First-principles data

Crystal & Symmetry & System & Functional & Remark & Result \\
\hline
2H-NbS2 & P63/mmc & Sr substituting for Nb, 1 in 8 & rev-vdW-DF2 & doubtful: it includes the strain energy of another functional's geometry & substitutional energy 2.76 eV \\
Ba$_3$O$_3$S$_2$Si & No. 160 & - & DD-r2SCANH & - & theoretical VBM–CBM gap 5.23 eV \\
Cl$_3$Cs$_2$I$_3$Zr & No. 42 & - & HSE06 & - & lattice parameter along the a axis 11.21 Å; cell length b 11.52 Å; unit cell dimension c 11.67 Å \\
ZrScCo$_4$Al$_2$ intermetallic & No. 123 & - & PBEsol+DMFT & - & theoretical VBM–CBM gap 0.00 eV \\
MgTiN2 & R-3m & (11-20) surface, 4.5 Å film & HSE06 & - & specific surface energy 3.06 J/m² \\
Ba$_3$Ag$_4$Sn$_2$ intermetallic & No. 12 & (0 1 0) surface, thickness t = 4.8 Å & HISS & doubtful: it includes the strain energy of another functional's geometry & specific surface energy 0.58 J/m² \\
hafnium gallium tin nitride (Hf$_4$GaSnN$_2$) & No. 187 & - & GGA-PBEsol & - & elastic stiffness coefficient c$_{33}$ 267.5 GPa; elastic stiffness coefficient c$_{44}$ 113.0 GPa; Poisson's ratio ν$_H$ in the Hill approximation 0.259; polycrystalline longitudinal sound velocity 4.887 km/s; v$_t$ (polycrystal) 2.788 km/s; Debye temperature from elastic wave velocities 368.5 K \\
Sc3Zn2Ga & P-3m1 & Ti substituting for Sc (8-fold site), 1 in 18 & OFR2 & - & average DOS within approximately ±0.4 eV of the Fermi level 0.678 states/eV per atom \\
CuS$_4$Se$_4$Zr$_4$ & No. 216 & - & TM & doubtful: it includes the strain energy of another functional's geometry & E$_{form}$ -1.39 eV atom⁻¹ \\
VMo intermetallic & No. 227 & neutral Va$_{\mathrm{V}}$, supercell of 32 atoms & r²SCAN & - & average nearest-neighbor outward relaxation at the defect site -0.032 Å; maximum host-atom displacement 0.038 Å \\
indium tin antimonide (InSnSb) & No. 156 & Pb$_{\mathrm{In}}$, substitution level 1/9 & OFR2 & doubtful: it includes the strain energy of another functional's geometry & substitutional energy 0.27 eV \\
silver selenide (Ag$_5$Se) & No. 189 & neutral Vac$_{\mathrm{Ag}}$ (next to 9 Ag and 3 Se), supercell of 36 atoms & LDA & - & average DOS within approximately ±0.4 eV of the Fermi level 0.210 states/eV per atom \\
MgNi4Ga3 & R-3m & In substituting for Ga (8-fold site), 1 in 12 & HSE06 & - & substitutional energy 0.80 eV \\
CrRh intermetallic & No. 123 & Pd$_{\mathrm{Rh}}$, substitution level 1/16 & MS-PBEl & - & substitutional energy 0.39 eV \\
HfZrCN & P3m1 & - & HSEsol & - & average DOS within approximately ±0.2 eV of the Fermi level 0.204 states/eV per atom \\
rubidium nickel sulfide (Rb$_2$NiS$_2$) & No. 71 & As$_{\mathrm{S}}$, with 25% arsenic & LDA & - & net μ$_{spin}$ per cell 1 μ_B; maximum local spin moment 0.331 μ_B \\